First-principles data

According to HSE06, Ba2GaO6Ta in No. 225 has a calculated Eg^dir of 5.58 eV, a calculated SOC-corrected band gap of 5.48 eV, a ρ of 7.91 g/cm3 and an energy relative to competing phases of 6 meV/atom.

At the phonons alone in r2SCAN, at 300 K level, C7Ta8Zr3 in No. 164 shows an electron MFP at 300 K from r²SCAN of 15.5 nm.

At the r2SCAN level, Ba2NdO12Ru2SrTa2 in No. 134 shows a volume of 13.0 A^3/atom.

According to r2SCAN+rVV10, romarchite (tin monoxide) has a first-stage gravimetric O2 release capacity of 11.9 %.

At the r2SCAN level, LiN4V3 in No. 194 shows a surface energy weighted by Wulff facet area fractions of 1.73 J m-2, a Wulff area ratio A_{hkl}/A_total for the dominant form of 67 %, a flatness of the Wulff polyhedron of 1.36, a degree of elongation of the equilibrium particle shape of 1, an equilibrium crystal shape (ECS) sphericity Ψ of 0.89 and an E_f of a 5 nm nanoparticle of -0.976 eV atom⁻¹.

At the r2SCAN level, the (010) Mg5Pd6Si surface in No. 65 (remark: on (010), with the saddle 0.22 eV below the gas) shows an energy barrier for dissociating gaseous H2S on the surface (r²SCAN) of 0.00 eV.

According to r2SCAN+rVV10, the (001) Bi25MnPbS3Se18Th surface in No. 1 has a surface energy γ of 0.19 J m-2.

According to RPBE, Pd3Zn23 in Pm (remark: −0.51 eV and −0.54 eV on other faces) has a DFT-RPBE CO adsorption energy of -0.12 eV.

At the HSE06 level, Be2C2Hf in No. 164 shows a volume of 9.2 A^3/atom.

At the an estimate of Ce³⁺'s light (r2SCAN+U ΔSCF and a learned potential's force constants, scaled to measurement) level, CLu2N6Si4 in No. 14 shows an estimated Ce³⁺ 5d→4f emission energy of 2.29 eV.

According to r2SCAN+rVV10, Ca2C3 in C2/m has a net magnetic moment μ of 0.00 μ_B/atom.

According to HSE06, Ga7O48Sc23Sn2 in No. 1 has a ΔEf of -3.16 eV atom⁻¹.

According to PBEsol, hcp iridium in No. 194 has a net magnetic moment μ of 0.00 μ_B/atom.

According to r2SCAN, BSn2Ti6 in No. 225 has a ρ of 5.87 g/cm3, an energy relative to competing phases of 49 meV/atom, a cohesive energy Ec of 4.97 eV atom⁻¹ and a density of states at the Fermi level of 0.92 per eV per atom.

According to r2SCAN, Ag2O8Te3 in No. 19 has an incompressibility of 33 GPa.

According to r2SCAN, Pt9Rh3Y4 in No. 166 has a ρ of 13.94 g/cm3, an energy relative to competing phases of 42 meV/atom, a cohesive energy Ec of 6.15 eV atom⁻¹ and a density of states at the Fermi level of 0.72 per eV per atom.

At the a hydrogen-like model (on r2SCAN+rVV10's band mass) level, the hydrogen interstitial in cadmium metaarsenate (CdAs2O6) in No. 162 (remark: a hydrogen-like estimate) shows a DD-RSH-CAM donor level of Hi below the conduction band minimum of 0.04 eV and a deepest defect level from the nearest band edge (DD-RSH-CAM) of 0.04 eV.

At the the study of adsorption in HSE06+D4 (starting from r2SCAN's structures) level, the (011) KNb8O14 surface in No. 10 shows a CO adsorption energy (HSE06+D4) of -1.11 eV.

At the PBEsol level, CHfMg2N4Ti2 in No. 160 shows a calculated VBM–CBM gap of 0.00 eV.

At the r2SCAN level, AsB3Ca9O9Sb2 in No. 193 shows a net magnetic moment μ of 0.00 μ_B/atom.

At the r2SCAN level, the (03-31) GaNb3Si5 surface in No. 152 shows a vacuum work function of 4.30 eV.

At the a hydrogen-like model (on r2SCAN+rVV10's band mass) level, the hydrogen interstitial in Ag2HgSSe3Sn in No. 8 (remark: a hydrogen-like estimate) shows a deepest defect level measured from the nearest band edge of 0.01 eV and a donor transition level below the conduction band minimum of 0.01 eV.

According to r2SCAN+rVV10, the (001) KTe3W3 surface in No. 62 has a vacuum work function of 2.92 eV.

At the HSEsol level, Ag16Mg7PdSi8Se32 in P1 shows a net magnetic moment μ of 0.00 μ_B/atom.